LDA predicts that Si5GeC2 in I-42m, #121 has a heat of formation of 0.28 eV atom⁻¹.
SCAN gives GaAlAs2 in Pmn2_1, #31 (remark: doubtful: it includes the strain energy of another functional's geometry) a heat of formation of -0.48 eV atom⁻¹.
RPBE predicts that a sheet of hafnium ditelluride in P-3m1, #164 (1 layer thick) (remark: doubtful: it includes the strain energy of another functional's geometry) has a heat of formation of -0.85 eV atom⁻¹.
LDA gives a sheet of SnSSe in P2_1/m, #11 (1 layer thick) (remark: doubtful: it includes the strain energy of another functional's geometry) a heat of formation of -0.38 eV atom⁻¹.
r2SCAN predicts that Co3Ni2Si10 in R-3m, #166 has a heat of formation of -0.42 eV atom⁻¹.
MACE-MPA-0+D3(BJ) (machine-learned potential) gives CdMnSe2 in R3m a heat of formation of -0.51 eV atom⁻¹.
LDA predicts that WGeSi in I4mm, #107 has a heat of formation of -0.20 eV atom⁻¹.
PBE gives HfTi2N3 in Immm, #71 (remark: doubtful: it includes the strain energy of another functional's geometry) a heat of formation of -1.71 eV atom⁻¹.
LDA predicts that Sn4TeSSe6 in Cm, #8 has a heat of formation of -0.30 eV atom⁻¹.
PBE+D3(BJ) predicts that a sheet of BiSbSTe2 in R3m, #160 (1 layer thick) has a heat of formation of -0.19 eV atom⁻¹.
PET-OMat-S (machine-learned potential) gives Zr3MoC4 in C2/m, #12 a heat of formation of -0.68 eV atom⁻¹.
PBEsol gives BaTe3 in P-421m a heat of formation of -0.92 eV atom⁻¹.
PBEsol predicts that Sr4HfZrSn2O12 in I4/m, #87 has a heat of formation of -2.90 eV atom⁻¹.
LDA gives orthorhombic germanium monosulfide a heat of formation of -0.38 eV atom⁻¹. When it is measured, the formation enthalpy is -69 kJ/mol (orthorhombic).
PET-OMat-S (machine-learned potential) predicts that Te5Se3 in I4/mmm, #139 has a heat of formation of 0.08 eV atom⁻¹.
SevenNet-0 (machine-learned potential) predicts that a sheet of tetragonal iron telluride in P4/nmm, #129 (1 layer thick) (remark: doubtful: it includes the strain energy of another functional's geometry) has a heat of formation of -0.11 eV atom⁻¹.